DFT results

* (0001)-oriented Rb$_{2}$BaCr$_{2}$O$_{8}$ surface [R-3m]: band alignment in G0W0 (on r2SCAN's bands) E$_{vac}$ − E$_{VBM}$ (G0W0, lowest-energy surface) 6.64 eV, G0W0 electron affinity of the most stable surface 1.02 eV
* (001)-oriented Ca$_{3}$WO$_{6}$ surface [P2$_{1}$/c]: band alignment in G0W0 (on r2SCAN's bands) (remark: from the mean of two faces 1.0 eV apart; about 0.8 eV more on a face of like energy) E$_{vac}$ − E$_{VBM}$ (G0W0, lowest-energy surface) 6.98 eV, G0W0 electron affinity of the most stable surface 1.67 eV
* (110)-oriented SiC surface [Pm-3n]: band alignment in G0W0 (on r2SCAN's bands) E$_{vac}$ − E$_{VBM}$ (G0W0, lowest-energy surface) 6.69 eV, EA (G0W0) 3.59 eV; vs experiment: SiC (4H, P63mc): electron affinity = 3.2 eV; SiC (phase not stated): ionisation energy = 6.46 eV (p-type; sum of electron affinity and band gap)
* (001)-oriented CsBa$_{3}$(CN$_{2}$)(N$_{3}$)F$_{4}$ surface [P-42m]: band alignment in G0W0 (on r2SCAN's bands) E$_{vac}$ − E$_{VBM}$ (G0W0, lowest-energy surface) 3.45 eV, EA (G0W0) -2.03 eV